rhombohedral Sb2STe2 [R3m]
functional: DFT-PBE
harmonic mean of the directional hole effective masses: 0.188 mₑ

monoclinic Sb2OTe2 [C2/m], freestanding sheet, 2 monolayers
functional: PBE+D3(BJ)
harmonic mean of the directional hole effective masses: 0.444 mₑ